{"formula": "wurtzite gallium nitride", "case": "gallium vacancy defect neighboring aluminum substituting for gallium, charge -2, spin 1/2, about C1 symmetry, nucleus: Ga with 4 N at 1.92 to 1.97 Å, 1.92 Å from the atom with the most spin", "xc": "HSE06 hybrid DFT", "remark": "the isotropic part lacks core polarization", "principal ⁶⁹Ga hyperfine value (smallest in size) [MHz]": -100, "principal ⁶⁹Ga hyperfine value (middle in size) [MHz]": -104, "principal ⁶⁹Ga hyperfine value (largest in size) [MHz]": -104}